Os$_2$NbIn (Fm-3m, no. 225) | DFT (r2SCAN) | shear modulus: 123 GPa | Young's modulus: 318 GPa
Cs3Mn2F9 (C2) | r²SCAN+U+rVV10 | volume: 17.3 Å³ per atom
MgHf (Pm-3m, no. 221) | DFT (r2SCAN) | formation energy: 0.21 eV per atom
Ag2S (P42/nnm) | r²SCAN+D4 | density: 6.03 g/cm³ | energy above competing phases: 63 meV/atom [observed: Ag2S (P21/c): density = 7.3 g/cm³ (293 to 298 K)]
RbCaHfF$_7$ (Cmcm, no. 63) | hybrid DFT (HSE06) | calculated band gap: 8.79 eV
YScS$_3$ (Pnma, no. 62) | HSEsol | calculated least direct gap: 2.84 eV | density: 3.71 g/cm³ | energy above competing phases: 9 meV/atom [observed: YScS3 (orthorhombic, Pna21): density = 3.63 g/cm³ (single crystal, X-ray density)]
CsFeO$_2$ (Pnma, no. 62) | r²SCAN+U+rVV10 | net magnetic moment: 0.00 μB per atom
BaMgF$_4$ (Cmc2$_1$, no. 36) | DFT (r2SCAN) | formation energy: -4.02 eV per atom